{"formula": "ordered Ga0.6Al0.4Sb", "sg": "C2, monoclinic", "xc": "hybrid DFT (HSE06)", "ΔHf [eV/atom]": -0.26}
{"formula": "RbGeH2", "sg": "C2, monoclinic", "xc": "DFT (r2SCAN)", "ΔHf [eV/atom]": -0.20}
{"formula": "K2NaZnF6", "sg": "Fm-3m, cubic", "xc": "rMS-RPBEl", "ΔHf [eV/atom]": -2.25}
{"formula": "HgTe", "sg": "Pnma, orthorhombic", "xc": "HSE06+D3(BJ)", "ΔHf [eV/atom]": -0.17, "observed": "HgTe (F-43m): formation enthalpy -7.6 kcal/mol (298 K)"}